## LiMo6S8 [R-3]
r²SCAN results
density: 5.10 g/cm³
energy above competing phases: 28 meV/atom
cohesive energy: 4.82 eV/atom
states at Fermi level: 0.52 per eV per atom

## B2 Sc2 Sn1 [P-6m2, No. 187]
r²SCAN results
density: 5.09 g/cm³
cohesive energy: 5.49 eV/atom
states at Fermi level: 0.584 per eV per atom

## Ca1 S4 Si1 Sn1 [Pnma, No. 62]
r2SCAN+rVV10 results
density: 2.99 g/cm³
cohesive energy: 4.45 eV/atom

## In1 P1 Pt5 [P4/mmm, No. 123]
r²SCAN results
density: 16.88 g/cm³
cohesive energy: 5.39 eV/atom
states at Fermi level: 0.177 per eV per atom

## Ba2 Cl1 Ge2 Rb1 [Cmmm, No. 65]
r²SCAN results
density: 4.24 g/cm³
cohesive energy: 3.50 eV/atom
states at Fermi level: 0.098 per eV per atom

## Au2Tl2Br [I4/mmm]
r2SCAN+rVV10 results
density: 11.05 g/cm³
energy above competing phases: 99 meV/atom
cohesive energy: 3.06 eV/atom
states at Fermi level: 0.13 per eV per atom

## Ti2Ir2AlB2 [Cmmm]
PBE results
density: 10.54 g/cm³
energy above competing phases: -12 meV/atom
cohesive energy: 6.85 eV/atom
states at Fermi level: 0.32 per eV per atom

## Ge1 La1 O1 Ru1 [P4/nmm, No. 129]
r²SCAN results
density: 7.32 g/cm³
energy above competing phases: 43 meV/atom
cohesive energy: 6.08 eV/atom
states at Fermi level: 0.40 per eV per atom